PBEsol gives cubic Cu3AlSc4 (Im-3m) (remark: doubtful: it includes the strain energy of another functional's geometry) a mixing energy relative to ScCu and ScAl in the Pm-3m structure of 25.21 meV atom⁻¹.